{"formula": "rhombohedral Hg5Sn3Se8", "sg": "R-3m", "xc": "r2SCAN", "density [g/cm³]": 8.394, "mean distance to the nearest neighbour [Å]": 2.904, "lattice constant a [Å]": 8.233, "lattice constant c [Å]": 20.12, "mean distance from the Hg site to its 6 nearest neighbours [Å]": 2.915}
{"formula": "LiPbIrH6", "sg": "F-43m", "xc": "HSE06", "density [g/cm³]": 7.055, "mean distance to the nearest neighbour [Å]": 1.874, "lattice constant a [Å]": 7.295, "mean distance from the Li site to its 12 nearest neighbours [Å]": 2.584}
{"formula": "Mg3CdTe4", "sg": "P-43m", "xc": "HSE06", "density [g/cm³]": 4.231, "mean distance to the nearest neighbour [Å]": 2.804, "lattice constant a [Å]": 6.488, "mean distance from the Cd site to its 4 nearest neighbours [Å]": 2.842}
{"formula": "TiNi2Cu", "sg": "I-4m2", "xc": "r2SCAN", "density [g/cm³]": 8.084, "mean distance to the nearest neighbour [Å]": 2.487, "lattice constant a [Å]": 3.517, "lattice constant c [Å]": 7.601, "mean distance from the Ti site to its 12 nearest neighbours [Å]": 2.555}